Calculations on Mg2In2S5 in P-3m1 with r2SCAN+rVV10 yield a density ρ of 3.64 g/cc, an energy above the convex hull of competing phases of 41 meV per atom and a cohesive energy (E_coh) of 3.86 eV atom⁻¹.
With DFT-r2SCAN, we obtain for LiBi2AuSe4 in C2/c a heat of formation of -0.53 eV atom⁻¹.